Calculated properties

monoclinic BiSb3Se2Te4 (space group Pm), sheet, 1 monolayer by PBEsol+D3 -> valence band maximum below the vacuum level 5.09 eV
monoclinic ordered Ge0.5Si0.5O2(100) (space group P21), 4.3 Å thick by PBEsol -> valence band maximum below the vacuum level 8.38 eV
MgSiO3, (100) film, about 12 Å thick (on the ordered crystal's own axes), with Se for the outermost O by PBEsol -> valence band maximum below the vacuum level 3.97 eV
monoclinic InScO3(001) (space group C2/m), 13.3 Å thick by PBE -> valence band maximum below the vacuum level 6.38 eV
tetragonal ordered Cd0.2Zn0.8Se(100) (space group I-4m2), 8.2 Å thick by PBEsol -> valence band maximum below the vacuum level 5.80 eV
rutile GeO2 (space group P42/mnm), (101) surface, 12.1 Å film by r²SCAN+D3(BJ)-ATM -> valence band maximum below the vacuum level 7.68 eV
rhombohedral gallium monosulfide (space group R-3m), sheet, 2L by r²SCAN+D3(BJ) -> valence band maximum below the vacuum level 6.17 eV; vs experimental value: GaS (P63/mmc): ionisation energy = 6.5 eV
ScInN2 (space group I41/amd), (001) surface, 9.1 Å film by PBEsol -> valence band maximum below the vacuum level 3.88 eV
trigonal GaAlNAs(11-20) (space group P3m1), 7.1 Å thick by r2SCAN -> valence band maximum below the vacuum level 5.18 eV
Cd2Zn3S5 (space group R3m), (11-20) surface, 7.8 Å film by PBEsol -> valence band maximum below the vacuum level 6.13 eV
iron thiophosphate, neutral vacancy on the P sublattice (V_P) in a sheet, supercell of 30 atoms by HSEsol -> valence band maximum below the vacuum level 5.46 eV
monoclinic BiSbS3 (space group C2/m), sheet, 1 monolayer by LDA -> valence band maximum below the vacuum level 6.18 eV
silicon(IV) sulfide, sheet by PBE+D3 -> valence band maximum below the vacuum level 6.61 eV
trigonal SrCd2As2(0001) (space group P-3m1), 22.0 Å thick by PBEsol -> valence band maximum below the vacuum level 4.21 eV
monoclinic Ba2BiTaO6(010) (space group C2/m), 6.1 Å thick by PBE -> valence band maximum below the vacuum level 5.20 eV
orthorhombic palladium disulfide (space group Pbca), sheet, 2L by r2SCAN -> valence band maximum below the vacuum level 5.43 eV
monoclinic BiSbSeTe2 (space group P2/m), sheet, 2L by HSE06 -> valence band maximum below the vacuum level 5.20 eV
gallium mononitride, (10-10) film, ca. 8 Å thick, outermost gallium exchanged for boron by LDA -> valence band maximum below the vacuum level 6.37 eV
vacancy-ordered double perovskite rubidium hexachlorotitanate(IV), (111) face, 17.7 Å thick by SCAN -> valence band maximum below the vacuum level 7.07 eV
ordered Sn0.5Si0.25Ge0.25S2, sheet by PBEsol+D3(BJ) -> valence band maximum below the vacuum level 6.25 eV
orthorhombic silicon monophosphide (space group Cmc21), sheet, 1 monolayer by HSE06@PBE -> valence band maximum below the vacuum level 6.15 eV
orthorhombic Sc2GaN3(010) (space group Immm), 4.5 Å thick by PBEsol -> valence band maximum below the vacuum level 4.00 eV
MoSeTe (space group P-3m1), sheet, 3 layers by rSCAN (remark: doubtful) -> valence band maximum below the vacuum level 4.38 eV
tetragonal BaLiTeF(100) (space group P4/nmm), 6.7 Å thick by PBE0@PBE -> valence band maximum below the vacuum level 4.75 eV